Calculations on the (110) surface of orthorhombic Tl2Cu2SnSe4 (#42) (8.0-Å-thick slab) with SOGGA yield an E_vac − E_CBM of 4.32 eV.
Calculations on Cr_Nb in 211 MAX phase Nb2AlC (1 in every 16 substituted) with optB88-vdW yield a N(E) within ~0.4 eV of E_F of 0.421 states/eV per atom.
With DFT-HSE06, we obtain for a slab cut parallel to the (100) plane of ScAgGa (~9 Å thick ({11-20} of the parent hexagonal lattice), outermost Ag replaced by Pd) a computed energy band gap of 0.00 eV.
Calculations on Pb_Al in orthorhombic Ga5AlSb6 (#25) (1 in every 4 substituted) with DFT-r2SCAN yield a unit-cell edge length a of 4.361 Å, a lattice parameter b of 13.15 Å, a cell length c of 6.171 Å and a relative change in volume per atom of 1.970 %.
Calculations on Cu_Co (next to 8 Co and 4 Nb) in tetragonal TaNbCo5Ni (#123) (1 in every 20 substituted) with BEEF-vdW (remark: doubtful: it includes the strain energy of another functional's geometry) yield a substitution energy E_sub of 0.07 eV.
Calculations on Ta_Nb (3-fold site) in hexagonal NbN (#189) (1 in every 18 substituted) with MACE-MPA-0 (machine-learned potential) yield a substitution energy E_sub of -0.16 eV.
Calculations on a slab cut parallel to the (10-10) plane of Zr6CO2 (~15 Å thick, indexed on the ordered crystal's axes, outermost O replaced by N) with DFT-HSE06 yield a computed energy band gap of 0.00 eV.
With r²SCAN-L, we obtain for neutral Al_Ti (site 2 of 3) in tetragonal Ti3TaCoAl5 (#99) (40-atom supercell, elemental reference states) (remark: doubtful: it includes the strain energy of another functional's geometry) a formation enthalpy of 0.40 eV.
Calculations on tetragonal Cd3SnTe4 (#121) with DFT-HSE06 yield a computed largest energy gap near the Fermi level of 1.233 eV and a computed E_LUMO − E_HOMO of 1.233 eV.
With DFT-HSE06, we obtain for Fe_Si (site 4 of 4) in triclinic SiO2 (#1) (1 in every 8 substituted) (remark: doubtful) a computed largest energy gap near the Fermi level of 2.440 eV. When undoped SiO2 (hexagonal, P3121) is measured, the band gap is 8.9 eV (direct).
With DFT-PBEsol, we obtain for monoclinic WSb2S (#12) a Debye temperature derived from elastic moduli of 225.9 K.
Calculations on the (001) surface of tetragonal Ag3Cu (#129) (15.3-Å-thick slab) with EAM (force field) yield a specific surface energy of 0.94 J m-2.
Calculations on the (10-10) surface of rhombohedral In5Bi (#155) (6.6-Å-thick slab) with DFT (LDA) (remark: doubtful: it includes the strain energy of another functional's geometry) yield a specific surface energy of 0.47 J m-2.
With vdW-DF2, we obtain for neutral Nb_i in monoclinic Ti4NbAl5 (#8) (30-atom supercell, elemental reference states) (remark: doubtful: it includes the strain energy of another functional's geometry) a formation enthalpy of 3.06 eV.
Calculations on GaAl2PAs2 (Immm) with DFT-PBEsol yield a Debye temperature derived from elastic moduli of 351.8 K.
Calculations on As_S (site 1 of 3) in a sheet of Hf2Pt2S3Se5 (1 in every 9 substituted) with DFT-HSE06 yield a computed largest energy gap near the Fermi level of 1.133 eV, a computed E_LUMO − E_HOMO of 1.133 eV, a total magnetic moment per cell of 1 Bohr magnetons and a largest local spin magnetic moment μ_spin of 0.339 Bohr magnetons.